Simulation summary

Crystal, Theory, Remark, Static k value
"non-crystalline In2O3-SnO2-ZnO-HfO2 (25.9 mol% ZnO, 23.5 mol% In2O3 and 21 mol% HfO2, balance SnO2)", DFT-r2SCAN, a learned potential made the glass, 16.6
"non-crystalline TiO2-ZrO2-MgO (28 mol% ZrO2 and 12 mol% MgO, balance TiO2)", DFT-r2SCAN, a learned potential made the glass, 24.9
non-crystalline Se51Si24Ag15Sb10, DFT-r2SCAN, a learned potential made the glass, 15.0
"non-crystalline SiO2-Al2O3-B2O3 (25.9 mol% Al2O3 and 10.2 mol% B2O3, balance SiO2)", DFT-r2SCAN, a learned potential made the glass, 4.94
non-crystalline Al0.74Si0.18Ba0.08O0.87N0.45, DFT-r2SCAN, a learned potential made the glass, 8.99
"non-crystalline HfO2-Al2O3-Sc2O3-ZrO2 (14.5 mol% Al2O3, 11.3 mol% Sc2O3 and 10.1 mol% ZrO2, balance HfO2)", DFT-r2SCAN, a learned potential made the glass, 16.9
amorphous Ge42S58, DFT-r2SCAN, a learned potential made the glass, 11.4
"non-crystalline SnO2-SiO2-ZrO2-Ga2O3 (27.1 mol% SiO2, 14.6 mol% ZrO2 and 4.2 mol% Ga2O3, balance SnO2)", DFT-r2SCAN, a learned potential made the glass, 13.6